Calculated properties

| Compound | System | Functional | Remark | Result |
|---|---|---|---|---|
| O vacancy with 2 neighboring O replaced by 2 N, near the a-SiO<sub>2</sub>/a-InGaZnO<sub>4</sub> interface | 0.7 Å into the amorphous InGaZnO4 from interface 2 | HSE06 | one site in one model; a metastable level; its depth differs with its charge; this method missed its lab check | E(-1/-2) − E<sub>V</sub>, with E<sub>V</sub> of amorphous InGaZnO<sub>4</sub> 2.62 eV |
| V_O with NH added, near the amorphous Al<sub>2</sub>O<sub>3</sub>/amorphous InGaZnO<sub>4</sub> interface | 1.5 Å into the amorphous InGaZnO4 from interface 1 | HSE06 | one site in one model; the passivant doesn't stay bonded at the defect; includes a wider rearrangement of the stack; an unsure charge correction; this method missed its lab check | E(+6/+5) − E<sub>V</sub>, with E<sub>V</sub> of amorphous InGaZnO<sub>4</sub> 1.53 eV |